With DFT (r2SCAN), we obtain for BaWN3 (C2/m) a hole effective mass at 15° from [10−1] of 1.2 m₀, a m<sub>h</sub>* along b of 3.1 m₀ and a hole effective mass at 26° from [101] of 4.0 m₀.

Calculations on Mn<sub>2</sub>SrSi<sub>2</sub> (I4/mmm, No. 139) with DFT (r2SCAN) yield an interband part of Im ε(ω) at a photon energy of 3 eV of 13 and an interband part of Im ε(ω) at a photon energy of 5 eV of 8.3.

Calculations on CeCN<sub>2</sub>F (Cmcm, No. 63) with DFT (r2SCAN) yield a c-axis electron effective mass of 26 m₀, an electron effective mass m<sub>e</sub>* along the b direction of 31 m₀ and an a-axis electron effective mass of 49 m₀.

Calculations on Al<sub>2</sub>Au<sub>4</sub>MgSc (R-3m, No. 166) with DFT (r2SCAN) (remark: metallic, and in good metals electrons carry most of the heat) yield a K/μ of 4.32, a longitudinal sound velocity of 3.76 km s⁻¹, a speed of sound (transverse waves) of 1.58 km s⁻¹, an average elastic wave velocity v<sub>m</sub> of 1.79 km s⁻¹, a Debye temperature of 207 K and a theoretical minimum κ<sub>L</sub> of 0.58 W m-1 K-1.

With DFT (r2SCAN), we obtain for In<sub>4</sub>Y<sub>3</sub> (Immm, No. 71) a mean Bader charge on yttrium atoms of 1.39 e and a mean Bader charge on indium atoms of -1.04 e.

Calculations on Pt<sub>6</sub>NiCo (P4/mmm, No. 123) with DFT (r2SCAN) yield a formation energy per atom of -0.1 eV/atom.

With DFT (r2SCAN), we obtain for ZrSbH (P-6m2) a principal component of the electric field gradient at the zirconium site of -0.28 ×10²¹ V/m², a Zr quadrupolar asymmetry parameter η<sub>Q</sub> of 0.00, an abs(C<sub>Q</sub>) for Zr of 1.21 MHz, a highest zero-field quadrupole resonance frequency of the Zr nuclei of 0.364 MHz, a principal component of the electric field gradient at the antimony site of 0.82 ×10²¹ V/m² and a Sb quadrupolar asymmetry parameter η<sub>Q</sub> of 0.00.

Calculations on Cs<sub>6</sub>At<sub>2</sub>Br<sub>3</sub> (C2/m, No. 12) with r²SCAN+rVV10 yield a ⟨V<sub>Bader</sub>⟩(Cs) of 47.1 Å³, a ⟨V<sub>Bader</sub>⟩(At) of 70.8 Å³ and a ⟨V<sub>Bader</sub>⟩(Br) of 50.5 Å³.

With DFT (r2SCAN), we obtain for SrTaNbIr2 (I-4m2) a formation energy per atom of -0.5 eV/atom.

Calculations on GaCuI<sub>2</sub>Br<sub>2</sub> (C2, No. 5) with r²SCAN+SOC yield a VB split-off energy of 0.20 eV, an energy separation of the spin-split valence bands of 0.00 meV, a spin-splitting coefficient α<sub>VB</sub> of 0.08 eV Å, a magnitude of the conduction-band spin splitting of 2 meV and a SOC-induced spin-splitting parameter α (conduction band) of 0.09 eV Å.

With r²SCAN+rVV10, we obtain for Ba<sub>5</sub>SiAt<sub>4</sub> (I4/m, No. 87) a 450 nm reflectance of 17 %, a 550 nm reflectance of 20 %, a 633 nm reflectance of 24 % and a 650 nm reflectance of 26 %.

With DFT (r2SCAN), we obtain for ScMgZr (P4/nmm) a principal component of the electric field gradient at the scandium site of 0.44 ×10²¹ V/m², a Sc quadrupolar asymmetry parameter η<sub>Q</sub> of 0.00, an abs(C<sub>Q</sub>) for Sc of 2.32 MHz, a highest zero-field quadrupole resonance frequency of the Sc nuclei of 0.498 MHz, a principal component of the electric field gradient at the magnesium site of -0.04 ×10²¹ V/m² and a Mg quadrupolar asymmetry parameter η<sub>Q</sub> of 0.00.

Calculations on In<sub>2</sub>IrY<sub>6</sub> (Amm2, No. 38) with DFT (r2SCAN) yield an electron occupation of the 5p subshell per indium atom of 2.6 and a band center ε_5p − E<sub>F</sub> of occupied In states of -1.51 eV.

Calculations on Sc<sub>2</sub>YK<sub>3</sub>Se<sub>6</sub> (C2/m, No. 12) with r²SCAN+rVV10 yield a volume per atom of 27 Å³ per atom.

With DFT (r2SCAN), we obtain for Mg3Ir2Al (Fd-3m) a mean Bader charge on magnesium atoms of 1.53 e, a mean Bader charge on iridium atoms of -3.28 e and a mean Bader charge on aluminum atoms of 1.98 e.

Calculations on KCN5O3 (P2/c) with DFT (r2SCAN) yield a principal component of the electric field gradient at the carbon site of 1.37 ×10²¹ V/m² and a C quadrupolar asymmetry parameter η<sub>Q</sub> of 0.18.